HSE03 gives the In-Pt-Au compound In<sub>3</sub>PtAu<sub>2</sub> (No. 123) a near-Fermi-level density of states (DOS, window half-width ≈ 0.2 eV) of 0.278 states/eV per atom.
DFT (LDA) predicts that the Ta-Pd-Cu compound TaPd<sub>2</sub>Cu (No. 123) (fixed TaAu<sub>2</sub>Cu cell) has a near-Fermi-level density of states (DOS, window half-width ≈ 0.2 eV) of 0.617 states/eV per atom and an average electron speed at the Fermi level of 4.409 10⁵ m/s.
DFT-r2SCAN gives the Mn-Ti-Zr compound MnTiZr<sub>6</sub> (No. 187) a near-Fermi-level density of states (DOS, window half-width ≈ 0.2 eV) of 0.950 states/eV per atom, a spin polarization P close to the Fermi level of 25.43 % and a maximum local spin moment of 3.972 Bohr magnetons.
LAK predicts that the Ta-Pd compound Ta<sub>3</sub>Pd<sub>2</sub> (No. 139) (under biaxial strain of -1.5% in the (100) plane) has a near-Fermi-level density of states (DOS, window half-width ≈ 0.2 eV) of 0.656 states/eV per atom.
MS-B86bl gives the Mn-Co-Ga compound MnCo<sub>2</sub>Ga<sub>3</sub> (No. 123) a near-Fermi-level density of states (DOS, window half-width ≈ 0.2 eV) of 0.374 states/eV per atom, a spin polarization P close to the Fermi level of -5.72 % and a maximum local spin moment of 2.532 Bohr magnetons.
rVV10 gives the V-Mn-Fe-Ga compound VMnFeGa (No. 216) a near-Fermi-level density of states (DOS, window half-width ≈ 0.2 eV) of 0.704 states/eV per atom, an average electron speed at the Fermi level of 1.869 10⁵ m/s, a spin polarization P close to the Fermi level of -83.92 %, an arithmetic mean of the Voigt and Reuss shear moduli of 106.4 GPa, a VRH-averaged elastic modulus E of 272.8 GPa and a C11 of 310.7 GPa.
LAK gives SrSnSe3 (Pm-3m) a near-Fermi-level density of states (DOS, window half-width ≈ 0.2 eV) of 0.489 states/eV per atom.
optB88-vdW predicts that Au3CuIn2 (P3m1) (on the lattice of Au3AgIn2) has a near-Fermi-level density of states (DOS, window half-width ≈ 0.2 eV) of 0.341 states/eV per atom.
DFT-r2SCAN predicts that Al<sub>3</sub>NAs<sub>2</sub> (No. 164) has a near-Fermi-level density of states (DOS, window half-width ≈ 0.2 eV) of 0.231 states/eV per atom.
DFT-r2SCAN predicts that CaPdSn2 (Cmcm) has a near-Fermi-level density of states (DOS, window half-width ≈ 0.2 eV) of 0.378 states/eV per atom.
rMS-RPBEl predicts that the zirconium rhenium aluminum silicide Zr<sub>3</sub>ReAl<sub>3</sub>Si<sub>2</sub> (No. 189) has a near-Fermi-level density of states (DOS, window half-width ≈ 0.2 eV) of 0.525 states/eV per atom.
mTASK gives Sc<sub>2</sub>GaB<sub>2</sub>P<sub>4</sub>N (No. 44) a near-Fermi-level density of states (DOS, window half-width ≈ 0.2 eV) of 0.102 states/eV per atom.
DFT-PBEsol predicts that Zn<sub>3</sub>SnSe<sub>3</sub>Te (No. 160) has a near-Fermi-level density of states (DOS, window half-width ≈ 0.2 eV) of 0.180 states/eV per atom.
PBEsol+D3(BJ) gives tin ditelluride (No. 164) a near-Fermi-level density of states (DOS, window half-width ≈ 0.2 eV) of 0.561 states/eV per atom and an average electron speed at the Fermi level of 8.364 10⁵ m/s.
BEEF-vdW predicts that the Fe-Rh compound Fe<sub>3</sub>Rh<sub>5</sub> (No. 123) has a near-Fermi-level density of states (DOS, window half-width ≈ 0.2 eV) of 1.323 states/eV per atom, a spin polarization P close to the Fermi level of 12.97 % and a maximum local spin moment of 2.421 Bohr magnetons.
rVV10 gives TaHf<sub>2</sub>S<sub>5</sub>Te (No. 156) (under biaxial strain of +0.8% in the (0001) plane) a near-Fermi-level density of states (DOS, window half-width ≈ 0.2 eV) of 0.401 states/eV per atom, a strain energy of 1.423 meV atom⁻¹ and an average in-plane stress (tensile positive) of 1.167 GPa.
GAM predicts that MnFe4Co4Ni (P4mm) (+1.5% uniaxial strain along [110]) has a near-Fermi-level density of states (DOS, window half-width ≈ 0.2 eV) of 1.007 states/eV per atom, a spin polarization P close to the Fermi level of -64.31 % and a maximum local spin moment of 3.083 Bohr magnetons.
TM predicts that bcc vanadium has a near-Fermi-level density of states (DOS, window half-width ≈ 0.2 eV) of 1.787 states/eV per atom and an average electron speed at the Fermi level of 3.905 10⁵ m/s.
OFR2 predicts that FePd5 (R32) has a near-Fermi-level density of states (DOS, window half-width ≈ 0.2 eV) of 0.808 states/eV per atom, a spin polarization P close to the Fermi level of -51.28 % and a maximum local spin moment of 3.390 Bohr magnetons.
DFT-r2SCAN predicts that Co<sub>2</sub>Y<sub>2</sub>LaB<sub>2</sub>N<sub>3</sub> (No. 139) has a near-Fermi-level density of states (DOS, window half-width ≈ 0.2 eV) of 0.225 states/eV per atom.
optB88-vdW gives the potassium copper sulfide KCu<sub>4</sub>S<sub>3</sub> (No. 123) (under biaxial strain of -2% in the (001) plane) a near-Fermi-level density of states (DOS, window half-width ≈ 0.2 eV) of 0.442 states/eV per atom.
DFT-HSE06 gives the manganese iron nitride MnFe<sub>3</sub>N<sub>4</sub> (No. 215) a near-Fermi-level density of states (DOS, window half-width ≈ 0.2 eV) of 0.161 states/eV per atom, a spin polarization P close to the Fermi level of 12.09 % and a maximum local spin moment of 3.576 Bohr magnetons.
TM predicts that the Mn-Pd-Pt-Ni compound Mn<sub>3</sub>Pd<sub>3</sub>Pt<sub>2</sub>Ni<sub>2</sub> (No. 99) (remark: doubtful) has a near-Fermi-level density of states (DOS, window half-width ≈ 0.2 eV) of 0.970 states/eV per atom.
TM gives MgAuP (P63/mmc) a near-Fermi-level density of states (DOS, window half-width ≈ 0.2 eV) of 0.225 states/eV per atom.